We ran r2SCAN on Fe6Ni5Pd (Cmmm) and found that its mean atomic volume is 11.6 A^3/atom.

We ran r2SCAN+rVV10 on Cs2Ge3Br8 (C2/m) and found that its 5p-projected electron count per Cs site in the occupied bands is 6.0, its barycentre of the filled part of the Cs 5p band referenced to the valence band edge E_v is -7.49 eV, its 4s-projected electron count per Ge site in the occupied bands is 2.0, its barycentre of the filled part of the Ge 4s band referenced to the valence band edge E_v is -5.94 eV, its 4p-projected electron count per Ge site in the occupied bands is 1.6 and its 4p-projected electron count per Br site in the occupied bands is 5.4.

We ran r2SCAN on Mg4AgGa5 (P4/mmm) and found that its spectral extent of optical hyperbolicity is 0.00 eV and its avg. Im ε_inter for λ from 800 to 2500 nm is 44.

We ran r2SCAN on Sr3NiGa2 (Pnma) and found that its electric field gradient V_zz at Ni is -2.39 ×10²¹ V/m², its η_Q(Ni) is 0.88, its absolute value of eQV_zz/h at the nickel nucleus is 9.36 MHz and its highest-frequency Ni NQR line is 5.25 MHz.

We ran r2SCAN on Y5Ru4Rh (P4/mmm) and found that its reflectivity at 450 nm is 36 %, its reflectivity at 550 nm is 43 %, its reflectivity at 633 nm is 49 % and its reflectivity at 650 nm is 50 %.

When NbPd5Pt6 (Immm) is calculated with r2SCAN, the stiffness coefficient c44 is 97.3 GPa, the stiffness coefficient c55 is 113 GPa and the stiffness coefficient c66 is 92.3 GPa.

We ran r2SCAN on La3PdPt2Sn3 (P-62m) and found that its Fermi-level density of states g(E_F) in the presence of SOC is 0.34 per eV per atom.

We ran r2SCAN on Ti6Co5Rh (Immm) and found that its bare plasma frequency ω_pl is 3.69 eV, its RMS Fermi velocity is 3.37 ×10⁵ m/s, its resistivity–mean free path product (ρλ) is 12.9 ×10⁻¹⁶ Ω m², its plasma frequency along the direction where it is lowest is 3.52 eV, its ħω_p (max) is 3.85 eV and its electrical resistivity times electron mean free path (ρ·λ) for transport along the best axis is 11.6 ×10⁻¹⁶ Ω m².

When Ba3PbV4O14 (P-1) is calculated with r2SCAN, the hole effective mass at 4° from the b axis is 6.9 m₀ and the hole effective mass at 4° from the normal to the bc plane is 32 m₀.

We ran r2SCAN on Zn2SnSiN4 (I-4) and found that its average volume of zinc atoms by Bader partitioning is 10.7 Å^3, its average volume of tin atoms by Bader partitioning is 13.1 Å^3, its average volume of silicon atoms by Bader partitioning is 3.3 Å^3 and its average volume of nitrogen atoms by Bader partitioning is 14.1 Å^3.

When NaLiNH (Pnma) is calculated with r2SCAN, the absolute value of eQV_zz/h at the lithium nucleus is 0.409 MHz, the highest-frequency Li NQR line is 0.213 MHz, the electric field gradient V_zz at N is 5.67 ×10²¹ V/m², the η_Q(N) is 0.38, the absolute value of eQV_zz/h at the nitrogen nucleus is 2.80 MHz and the highest-frequency N NQR line is 2.37 MHz.

We ran r2SCAN shifted to the HSE06 gap on Tl2PbMo2O8 (R-3m) and found that its long-wavelength refractive index is 2.15, its optical dielectric constant is 4.63, its optical constant n at 589 nm is 2.22, its optical birefringence (λ → ∞) is 0.014, its 589 nm birefringence is 0.029 and its Abbe number is 22.